PBEsol run on Ni8PtPd (P4/m, tetragonal) finished: density of states within about 0.4 eV of the Fermi level = 1.475 states/eV per atom, spin polarisation near the Fermi level = -61.30 %, shear modulus (Hill average) = 95.09 GPa, Young's modulus (Hill average) = 250.7 GPa, highest zone-centre vibration of the computed cell = 275.2 cm⁻¹, largest spin moment on one atom = 0.693 μB
PBEsol run on GaAgPdPt (Cmm2, orthorhombic) finished: density of states within about 0.4 eV of the Fermi level = 0.277 states/eV per atom
r²SCAN run on Hf2Nb7 (C2/m) finished: density of states within about 0.4 eV of the Fermi level = 1.313 states/eV per atom, highest zone-centre vibration of the computed cell = 188.2 cm⁻¹
optB86b-vdW+SOC run on paramontroseite vanadium(IV) oxide (Pnma, orthorhombic), biaxially strained by -2.4% in the (010) plane finished: density of states within about 0.4 eV of the Fermi level = 0.529 states/eV per atom, largest spin moment on one atom = 1.018 μB, largest orbital moment on one atom, in size = 0.024 μB
AM05 run on La2Y2GePTe2 (P2/m) finished: density of states within about 0.4 eV of the Fermi level = 0.311 states/eV per atom
LDA run on AlBaAs2O8 (P-3m1, trigonal), with the lattice vectors of BaAlP2O8 finished: density of states within about 0.4 eV of the Fermi level = 0.535 states/eV per atom
PBEsol run on Al3Sc2LaN6 (P3m1, trigonal) finished: density of states within about 0.4 eV of the Fermi level = 0.214 states/eV per atom
LDA run on Hf8Fe3Ni (P422) finished: density of states within about 0.4 eV of the Fermi level = 0.983 states/eV per atom
SG4 run on cobalt digermanide (Fm-3m, cubic) (remark: doubtful) finished: density of states within about 0.4 eV of the Fermi level = 0.482 states/eV per atom
HSE06+D3(BJ) run on ordered GeS1.75Te0.25 (Pm, monoclinic), with the lattice vectors of Hf4S7Te finished: density of states within about 0.4 eV of the Fermi level = 0.118 states/eV per atom
PBEsol run on Sc4Mo4Sn3Ge (I4mm), on the lattice of Sc4Nb4Sn3Ge finished: density of states within about 0.4 eV of the Fermi level = 0.867 states/eV per atom
r2SCAN-L run on Ge3TeSe8 (R-3m), on the lattice of Sn3TeSe8 finished: density of states within about 0.4 eV of the Fermi level = 0.289 states/eV per atom
vdW-DF-C09 run on MnVSe2 (P-4m2, tetragonal) finished: density of states within about 0.4 eV of the Fermi level = 0.456 states/eV per atom, largest spin moment on one atom = 2.108 μB
PBEsol run on Sc2Au3Cu (P4mm) finished: density of states within about 0.4 eV of the Fermi level = 0.346 states/eV per atom, highest zone-centre vibration of the computed cell = 257.0 cm⁻¹
PBEsol run on ordered ScTiSi0.25Ge0.75 (I4mm, tetragonal) finished: density of states within about 0.4 eV of the Fermi level = 0.897 states/eV per atom, highest zone-centre vibration of the computed cell = 327.3 cm⁻¹, energy of mixing from ScTiSi and ScTiGe in the P4/nmm structure = -0.111 meV/atom
vdW-DF-C09 run on SrCu2O3 (Cmmm), at 15 GPa finished: density of states within about 0.4 eV of the Fermi level = 0.302 states/eV per atom